Computed values

[HSE06 ΔSCF on r2SCAN+rVV10 geometries] α-cristobalite SiO2(101) with 4.9 single silanols per nm², O atom (in C2H6O2Si; bonded to C and Si; accepting an H bond from O; one of 2 alike) of the adsorbed product of the step O-Si(nPr)(OMe)2* + H → O-Si(OMe)2* + C3H8 (earlier: Si(nPr)(OMe)3 binds at O-H and loses OMe as MeOH), coverage 0.61 per nm² (remark: its lab check passed, but had no case like this; the product may have lower forms): binding energy Eb of the oxygen 1s level with respect to the vacuum level of the surface without adsorbates (calibrated to one measured line) = 538.45 eV, O 1s relative binding energy (substrate line set to zero) = 0.50 eV